{"formula": "Cl/Ru(101̄0) with 6.5 Cl atoms nm⁻² adsorbed on the originally clean surface", "case": "surface unit cell of 0.92 nm²", "xc": "r²SCAN+rVV10", "remark": "from a provisional projection; r2SCAN+rVV10's magnetism here may be an artefact", "ICOHP_avg,before of retained Ru–Ru back bonds for surface Ru that ends up bonded to 1 added Cl [eV]": -1.60, "⟨ICOHP⟩ of intact Ru–Ru backbonds, after modification, surface Ru with 1 added Cl [eV]": -1.54}